{"compound": "Na2Ir(OH)6", "space_group": "P-1", "method": "r²SCAN+rVV10", "barrier to sliding [meV/Å²]": 16.46, "barrier to sliding, at the harder gap if there are two [meV/Å²]": 16.46}
{"compound": "GaCoS3", "space_group": "P321, No. 150", "method": "r²SCAN+rVV10", "barrier to sliding [meV/Å²]": 0.18, "barrier to sliding, at the harder gap if there are two [meV/Å²]": 0.48}
{"compound": "AuCs2H2", "space_group": "I4/mmm, No. 139", "method": "r²SCAN+rVV10", "barrier to sliding [meV/Å²]": 0.73, "barrier to sliding, at the harder gap if there are two [meV/Å²]": 0.73}
{"compound": "GaAsO3", "space_group": "P6322, No. 182", "method": "r²SCAN+rVV10", "barrier to sliding [meV/Å²]": 2.39, "barrier to sliding, at the harder gap if there are two [meV/Å²]": 2.39}
{"compound": "Ga2S3", "space_group": "R3m", "method": "rev-vdW-DF2", "barrier to sliding [meV/Å²]": 1.99, "barrier to sliding, at the harder gap if there are two [meV/Å²]": 1.99}
{"compound": "SbSeBr", "space_group": "P21/m, No. 11", "method": "r²SCAN+D4", "barrier to sliding [meV/Å²]": 1.06, "barrier to sliding, at the harder gap if there are two [meV/Å²]": 1.06}
{"compound": "Ni2TaTeSe", "space_group": "Pnma, No. 62", "method": "r²SCAN+rVV10", "barrier to sliding [meV/Å²]": 1.64, "barrier to sliding, at the harder gap if there are two [meV/Å²]": 1.64}
{"compound": "Au2CaF12", "space_group": "P-4m2, No. 115", "method": "r²SCAN+rVV10", "barrier to sliding [meV/Å²]": 3.24, "barrier to sliding, at the harder gap if there are two [meV/Å²]": 3.24}
{"compound": "1T-SiTe2", "space_group": "P-3m1, No. 164", "method": "r²SCAN+D4", "barrier to sliding [meV/Å²]": 1.74, "barrier to sliding, at the harder gap if there are two [meV/Å²]": 1.74}
{"compound": "GaMgS2Cl", "space_group": "P-3m1, No. 164", "method": "r2SCAN", "barrier to sliding [meV/Å²]": 0.46, "barrier to sliding, at the harder gap if there are two [meV/Å²]": 0.82}
{"compound": "Cs2Au", "space_group": "P63/mmc", "method": "r²SCAN+rVV10", "barrier to sliding [meV/Å²]": 0.20, "barrier to sliding, at the harder gap if there are two [meV/Å²]": 0.20}
{"compound": "Sb6As8Te21", "space_group": "P31c, No. 159", "method": "r²SCAN+rVV10", "barrier to sliding [meV/Å²]": 1.30}
{"compound": "SbSeO3F3", "space_group": "P-1, No. 2", "method": "vdW-DF-cx", "barrier to sliding [meV/Å²]": 1.43, "barrier to sliding, at the harder gap if there are two [meV/Å²]": 1.71}
{"compound": "Ge3As2Te6", "space_group": "Cm", "method": "rev-vdW-DF2", "barrier to sliding [meV/Å²]": 13.37}
{"compound": "SiPCl", "space_group": "R3m, No. 160", "method": "r²SCAN+rVV10", "barrier to sliding [meV/Å²]": 0.67}
{"compound": "CrSe2", "space_group": "P-3m1, No. 164", "method": "r²SCAN+rVV10", "barrier to sliding [meV/Å²]": 5.63, "barrier to sliding, at the harder gap if there are two [meV/Å²]": 5.63}
{"compound": "In3Se4", "space_group": "R-3m", "method": "r²SCAN+rVV10", "barrier to sliding [meV/Å²]": 1.66, "barrier to sliding, at the harder gap if there are two [meV/Å²]": 1.66}
{"compound": "Ir2La4Se", "space_group": "R-3m, No. 166", "method": "optB86b-vdW", "barrier to sliding [meV/Å²]": 4.05, "barrier to sliding, at the harder gap if there are two [meV/Å²]": 4.05}
{"compound": "Mo6AgTe6", "space_group": "C2/m, No. 12", "method": "r²SCAN+D4", "barrier to sliding [meV/Å²]": 2.16, "barrier to sliding, at the harder gap if there are two [meV/Å²]": 2.16}
{"compound": "2H-MoTe2", "space_group": "P63/mmc", "method": "r²SCAN+D4", "barrier to sliding [meV/Å²]": 3.28, "barrier to sliding, at the harder gap if there are two [meV/Å²]": 3.28}
{"compound": "Si2C2O3F6", "space_group": "P321, No. 150", "method": "r²SCAN+rVV10", "barrier to sliding [meV/Å²]": 0.48, "barrier to sliding, at the harder gap if there are two [meV/Å²]": 0.48}
{"compound": "2H-NbS2", "method": "r²SCAN+rVV10", "barrier to sliding [meV/Å²]": 2.29, "barrier to sliding, at the harder gap if there are two [meV/Å²]": 2.29}
{"compound": "In2YTe4", "space_group": "R-3m, No. 166", "method": "r²SCAN+rVV10", "barrier to sliding [meV/Å²]": 2.92, "barrier to sliding, at the harder gap if there are two [meV/Å²]": 2.92}
{"compound": "NiV2F12", "space_group": "P21", "method": "r²SCAN+U+rVV10", "barrier to sliding [meV/Å²]": 1.02, "barrier to sliding, at the harder gap if there are two [meV/Å²]": 1.02}